Computed values

crystal; system; theory; remark; result
TiO₂(101) (anatase, clean surface); C atom (bonded to 2 O and C) of intact adsorbed EtCOOH, surface coverage 0.86 nm⁻²; HSE06 ΔSCF on r2SCAN+rVV10 geometries; "not checked against measurements; less sure, as electrons probably drifted into a level that the hole pulls down"; C 1s BE shift relative to the free EtCOOH molecule (C bonded to 2 O and C) -0.09 eV
NH₂N_ads on platinum (111); -; rev-vdW-DF2; -; "minimum adsorbate–surface N–Pt distance 2.02 Å; d_N–N of the adsorbed species 1.36 Å; N–H bond distance in the adsorbate 1.02 Å"
CH₃CH₂OH* → CH₂CH₂OH* + H* on Rh(111) with 1.3 hfac ligands per nm² preadsorbed; 1.57 nm² cell, hfac: hexafluoroacetylacetonate; r2SCAN+rVV10//rev-vdW-DF2; "the same calculation in rev-vdW-DF2 missed its lab check on clean surfaces' barriers; any barrier to entering the layer is left out; the slab's lower magnetic state isn't used"; transition-state level on the energy profile, with the gas-phase reactant as zero -0.78 eV
amorphous indium gallium zinc oxide with an atomic ratio of In:Ga:Zn = 3:1:1; "Zn atom (bonded to 4 O; 2.51 Å from the defect) at interstitial H (charge -1; as a hydroxyl; nearest metals Zn at 2.5 Å, In at 2.6 Å, In at 2.6 Å, Ga at 2.6 Å and In at 2.9 Å)"; r²SCAN; "such values missed their lab check; a learned potential made the glass; metals trap two of the electrons, and in HSE06 such forms are almost never as stable as charge +1; includes a lasting rearrangement of the glass"; "⁶⁷Zn C_Q -23.8 MHz; EFG asymmetry parameter η 0.64"